At the DD-RSH-CAM level, W on Al's site in GaAlSb2 (P-4m2) (an ordered alloy) shows a shortest W–Sb bond length, q = +1 of 2.66 angstrom, an off-center distance of the W dopant, charge state +1 of 0.05 angstrom, a shortest W–Sb bond length, q = 0 of 2.68 angstrom, an off-center distance of the W dopant, charge state 0 of 0.11 angstrom, a shortest W–Sb bond length, q = -1 of 2.61 angstrom and an off-center distance of the W dopant, charge state -1 of 0.02 angstrom.